Br₆HgRbSc (P312, no. 149), (112̄0) surface, 3.5 Å thick layer by HSEsol (remark: doubtful: it includes the strain energy of another functional's geometry) → E_surf 0.11 J/m2
Ag₂FeIr₃Rh₁₀ (Pmm2, no. 25), dopants on mutually distant sites by r²SCAN → mean density of states in a window of roughly ±0.4 eV centred on EF 1.185 states/eV per atom, spin polarisation of the electronic states near the Fermi level 0.60 %, largest single-site spin moment (m_max) 3.428 Bohr magnetons, E_int of the pair (< 0 for attraction) 0.299 eV
Al₂Ga₄N₅P (R3, no. 146), oxygen atom occupying a nitrogen lattice site (site 3 of 3), 1 out of 10 by r²SCAN → unit-cell edge length a 5.633 angstrom, lattice constant c 16.20 angstrom, average bond length at the dopant site (4 nearest neighbors) 2.037 angstrom, atomic volume change ΔΩ/Ω0 0.345 %
HgPo (P3₁21, no. 152), (101̄0) surface, 5.3 Å thick layer by rev-vdW-DF2 → ionisation energy 4.69 eV
EuGa (C2/m, no. 12), (001) surface, 5.2 Å thick layer by HSE06 → workfunction 2.57 eV
F₆MoNi (R3̄, no. 148) by AM05 → largest single-site spin moment (m_max) 1.496 Bohr magnetons
AlMn₃Nb₂ (P6₃/mmc, no. 194), (101̄0) surface, 12.5 Å thick layer by HSE06 → magnetic moment per atom 1.14 Bohr magnetons per atom
KTe (P6₃/mmc, no. 194), (112̄0) surface, 13.9 Å thick layer by HSE12 → ionisation energy 4.44 eV
ordered Cd₀.₆Zn₀.₄S₀.₆Te₀.₄ (I4̄m2, no. 119), (100) surface, 8.4 Å thick layer by LDA → ionisation energy 5.36 eV
Nb2IrRh (P4/mmm) by PBEsol+DMFT → largest persistent d-electron local moment in the paramagnet 0.118 Bohr magnetons, maximum equal-time d-shell moment 1.723 Bohr magnetons
Sn₂V (P6₄22, no. 181), (0001) surface, 4.9 Å thick layer by r²SCAN → mean density of states in a window of roughly ±0.2 eV centred on EF 0.719 states/eV per atom, spin polarisation of the electronic states near the Fermi level 27.62 %, largest single-site spin moment (m_max) 3.031 Bohr magnetons
NpCl4 (I41/amd), (110) surface, 17.4 Å film by PBEsol (remark: doubtful) → mean density of states in a window of roughly ±0.2 eV centred on EF 1.294 states/eV per atom, spin polarisation of the electronic states near the Fermi level 100 %
YbNiGa (Pnma), (001) surface, 14.7 Å film by SOGGA (remark: doubtful: it includes the strain energy of another functional's geometry) → E_surf 1.41 J/m2
Li4Mn2Br7Cl (Imm2), middle pair by PBEsol+DMFT → largest persistent d-electron local moment in the paramagnet 4.872 Bohr magnetons, maximum equal-time d-shell moment 4.885 Bohr magnetons
CdCu₂SSnTe₃ (Cm, no. 8), chlorine atom occupying a tellurium lattice site (site 2 of 2), 1 out of 12 by HSE06 (remark: doubtful) → calculated largest spacing between adjacent energy levels near the Fermi level 0.339 eV
Lu2ZrO5, (001) film, about 11 Å thick (on the ordered crystal's own axes), with Y for the outermost Lu by HSE12s+SOC → EA 0.97 eV
AuCu₄Zr (F4̄3m, no. 216), neutral vacancy on the copper sublattice, supercell of 24 atoms by r2SCAN+SOC → mean density of states in a window of roughly ±0.4 eV centred on EF 0.412 states/eV per atom
Co₃Ni₂Pt, film, in (001) orientation,, thickness ≈ 10 Å, Fe substituted for the outermost Co by PBEsol → mean density of states in a window of roughly ±0.2 eV centred on EF 1.029 states/eV per atom, largest single-site spin moment (m_max) 3.034 Bohr magnetons
AuIrLa₂Rh (Pm, no. 6) by r²SCAN → V/N 23.3 Å³/atom
O₂RbTm (R3̄m, no. 166), (112̄0) surface, 3.4 Å thick layer by mBEEF → calculated VBM–CBM gap 1.08 eV
Mn₃O₆W (R3, no. 146), iron atom occupying a manganese lattice site (site 2 of 3), 1 out of 12 by r²SCAN → total spin magnetic moment of the cell 19 Bohr magnetons, largest single-site spin moment (m_max) 4.260 Bohr magnetons
ordered MgGeP₁.₅Sb₀.₅ (C2, no. 5) by r²SCAN → V/N 24.0 Å³/atom
ordered W₀.₅Mo₀.₅ (Amm2, no. 38), (010) surface, 6.7 Å thick layer by PET-OMat-S (machine-learned potential) → E_surf 3.04 J/m2
Al₄Cu₂Ni₃Pt (P3m1, no. 156), (112̄0) surface, 6.0 Å thick layer by r²SCAN → mean density of states in a window of roughly ±0.2 eV centred on EF 0.511 states/eV per atom